LaCaNaBr6 (space group P3), -2.25% biaxial strain in the (11-20) plane, other dimensions held by PBEsol -> static dielectric constant 10.5
HgNa2Te (space group Fm-3m) by PBEsol (remark: doubtful) -> static dielectric constant 22.4
Cd2MgS2Te (space group I-4m2) by PBEsol (remark: doubtful) -> static dielectric constant 9.7
Mg3ZnO2S2 (space group C2) by PBEsol -> static dielectric constant 8.2
AgBr (silver bromide) (space group P42/mnm) by r²SCAN -> static dielectric constant 6.3; vs experimental value: AgBr (Fm-3m): static permittivity = 13.1 (at 2 MHz)
Al2B3N5 (space group I-4m2), at 2 GPa by r2SCAN+D3(BJ) -> static dielectric constant 9.0
RbBrF2 (space group R-3m), -2.25% biaxial strain in the (0001) plane by PBEsol -> static dielectric constant 5.2
Ca2CdSO6 (space group R-3) by r2SCAN+D3(BJ)-ATM -> static dielectric constant 15.8